DFT results

Compound	Symmetry	Functional	Shear modulus G [GPa]	Young's modulus [GPa]
omeiite (OsAs2)	Pnnm	PBE	119	288